Computed values

Crystal & Case & Method & Remark & Result \\
\hline
otherwise clean silicon (001) surface with (2×1) terraces separated by rebonded SB steps & reaction GeH3* → GeH2* + H* (decomposition of an adsorbed fragment; the group's H moves to a surface Si atom that is two bonds from its site, and its Ge atom bonds to a surface Si atom that is bonded to its site) at two neighbouring rebonded atoms at a step's foot (Si-GeH3 and Si-H), 4.73 nm² cell & transition-state theory on rev-vdW-DF2//r2SCAN+rVV10 & r2SCAN+rVV10 missed its lab check on barriers; a bare dimer is flat rather than buckled in some state; a spin crossing wasn't calculated; its electronic state is in doubt; the steps were kept buckled, though a level form with spins is lower in some methods & lg(k/s⁻¹) at 400 °C 9.3; lg(k/s⁻¹) at 600 °C 10.1; lg(k/s⁻¹) at 800 °C 10.6; lg(k/s⁻¹) at 1000 °C 10.9 \\
SiH3I(ads) → SiH3(ads) + I(ads) on CoSi2(110) with mixed Co/Si termination & - & optB88-vdW//rev-vdW-DF2 & not checked against measurements & Δ_rE for separately adsorbed species -0.43 eV \\